Simulation summary

gaseous SnH2(AsH3), name: (arsine)dihydridotin by PBE0-D3(BJ)//ωB97X-D3(BJ) (remark: not checked against measurements) => vertical ionization energy 7.96 eV, AIE 7.46 eV, EA (adiabatic) 0.83 eV, VDE of the anion 1.27 eV
gaseous TeO2Br2, name: dibromodioxotellurium by r²SCAN-D4//ωB97X-D3(BJ) (remark: not checked against measurements) => vertical ionization energy 10.92 eV, AIE 10.58 eV, E(neutral) − E(anion) with both at the neutral equilibrium geometry 2.54 eV, EA (adiabatic) 3.88 eV, VDE of the anion 4.43 eV
gaseous C2F4, name: tetrafluoroethylene by CCSD(T)//ωB97X-D3(BJ) => vertical ionization energy 10.64 eV, AIE 10.04 eV
gaseous SnH3(SiMe3), name: trihydrido(trimethylsilyl)tin by PBE0-D3(BJ)//ωB97X-D3(BJ) (remark: not checked against measurements) => vertical ionization energy 8.98 eV, AIE 8.07 eV
gaseous SO2Cl, name: chlorodioxosulfur by r²SCAN-D4//ωB97X-D3(BJ) (remark: not checked against measurements) => vertical ionization energy 11.05 eV, AIE 10.00 eV, E(neutral) − E(anion) with both at the neutral equilibrium geometry 2.89 eV, VDE of the anion 4.44 eV
gaseous Ir(acac)(cod), name: (acetylacetonato)(1,5-cyclooctadiene)iridium by B2GP-PLYP-D3(BJ)//ωB97X-D3(BJ) (remark: not checked against measurements) => vertical ionization energy 7.15 eV, AIE 7.02 eV, EA (adiabatic) 0.18 eV, VDE of the anion 0.32 eV
gaseous Si(OH)(OtBu)2, name: bis(tert-butoxo)(hydroxo)silicon by ωB97M-V//ωB97X-D3(BJ) (remark: not checked against measurements) => vertical ionization energy 7.13 eV, AIE 5.59 eV, E(neutral) − E(anion) with both at the neutral equilibrium geometry 0.43 eV, EA (adiabatic) 1.44 eV, VDE of the anion 2.26 eV
gaseous NBr3, name: nitrogen tribromide by ωB97M-V//ωB97X-D3(BJ) => vertical ionization energy 9.68 eV
gaseous Sb2, name: diantimony by ωB97M-V//ωB97X-D3(BJ) (remark: not checked against measurements) => vertical ionization energy 8.37 eV, AIE 8.23 eV, E(neutral) − E(anion) with both at the neutral equilibrium geometry 1.27 eV, EA (adiabatic) 1.41 eV
gaseous HfCl(NMe2)3, name: chlorotris(dimethylamido)hafnium by r²SCAN-D4//ωB97X-D3(BJ) (remark: not checked against measurements) => vertical ionization energy 7.49 eV, AIE 7.12 eV
gaseous InMeCl, name: chloro(methyl)indium by ωB97M-V//ωB97X-D3(BJ) (remark: not checked against measurements) => vertical ionization energy 7.97 eV, AIE 6.92 eV, E(neutral) − E(anion) with both at the neutral equilibrium geometry 1.67 eV, EA (adiabatic) 2.11 eV, VDE of the anion 2.37 eV
gaseous SnH2(CO), name: carbonyldihydridotin by r²SCAN-D4//ωB97X-D3(BJ) (remark: not checked against measurements) => vertical ionization energy 8.59 eV, AIE 8.17 eV, EA (adiabatic) 1.00 eV, VDE of the anion 1.43 eV
gaseous FeBr2(CO)4, name: dibromotetracarbonyliron by r²SCAN-D4//ωB97X-D3(BJ) (remark: not checked against measurements) => vertical ionization energy 8.62 eV, AIE 8.64 eV, E(neutral) − E(anion) with both at the neutral equilibrium geometry 1.72 eV, EA (adiabatic) 2.53 eV, VDE of the anion 3.26 eV
gaseous TaF4(OiPr), name: tetrafluoro(isopropoxo)tantalum by PBE0-D3(BJ)//ωB97X-D3(BJ) (remark: not checked against measurements) => vertical ionization energy 11.61 eV, AIE 10.04 eV, EA (adiabatic) 0.71 eV, VDE of the anion 2.02 eV
gaseous PdOCl, name: chlorooxopalladium by CCSD(T)//ωB97X-D3(BJ) (remark: not checked against measurements) => vertical ionization energy 10.76 eV, AIE 10.73 eV, E(neutral) − E(anion) with both at the neutral equilibrium geometry 3.34 eV, EA (adiabatic) 3.41 eV, VDE of the anion 3.48 eV
gaseous FNO, name: nitrosyl fluoride by ωB97M-V//ωB97X-D3(BJ) (remark: not checked against measurements) => vertical ionization energy 13.02 eV, IP_ad (cation is a complex of weakly interacting fragments) 11.86 eV, E(neutral) − E(anion) with both at the neutral equilibrium geometry 0.31 eV, adiabatic electron affinity with substantial bond lengthening in the anion 1.23 eV, vertical electron detachment energy of the strongly stretched anion 2.36 eV
gaseous ZrOCl2, name: dichlorooxozirconium by PBE0-D3(BJ)//ωB97X-D3(BJ) (remark: not checked against measurements) => vertical ionization energy 11.04 eV, AIE 10.43 eV, E(neutral) − E(anion) with both at the neutral equilibrium geometry 1.91 eV, EA (adiabatic) 2.05 eV, VDE of the anion 2.20 eV
gaseous GaH2(NH2), name: amidodihydridogallium by B2GP-PLYP-D3(BJ)//ωB97X-D3(BJ) => vertical ionization energy 9.76 eV
gaseous LaCl3(OMe2), name: trichloro(dimethyl ether)lanthanum by B2GP-PLYP-D3(BJ)//ωB97X-D3(BJ) (remark: not checked against measurements) => vertical ionization energy 10.48 eV, AIE 9.57 eV, EA (adiabatic) 0.61 eV, VDE of the anion 1.19 eV
gaseous Mn(O2CH), name: (formato)manganese by r²SCAN-D4//ωB97X-D3(BJ) (remark: not checked against measurements) => vertical ionization energy 7.66 eV, AIE 7.43 eV, E(neutral) − E(anion) with both at the neutral equilibrium geometry 0.65 eV, EA (adiabatic) 0.65 eV, VDE of the anion 1.03 eV
gaseous F2, name: fluorine by CCSD(T)//ωB97X-D3(BJ) => vertical ionization energy 15.72 eV, AIE 15.66 eV
gaseous Mo(cod)(CO), name: carbonyl(1,5-cyclooctadiene)molybdenum by r²SCAN-D4//ωB97X-D3(BJ) (remark: not checked against measurements) => vertical ionization energy 6.10 eV, AIE 5.81 eV, E(neutral) − E(anion) with both at the neutral equilibrium geometry 0.40 eV, EA (adiabatic) 1.02 eV, VDE of the anion 1.52 eV
gaseous ScCl2I, name: dichloroiodoscandium by ωB97M-V//ωB97X-D3(BJ) (remark: not checked against measurements) => vertical ionization energy 9.97 eV, AIE 9.65 eV, EA (adiabatic) 2.11 eV
gaseous InEtCl, name: chloro(ethyl)indium by r²SCAN-D4//ωB97X-D3(BJ) (remark: not checked against measurements) => vertical ionization energy 7.73 eV, AIE 6.93 eV, E(neutral) − E(anion) with both at the neutral equilibrium geometry 1.48 eV, EA (adiabatic) 1.89 eV, VDE of the anion 2.09 eV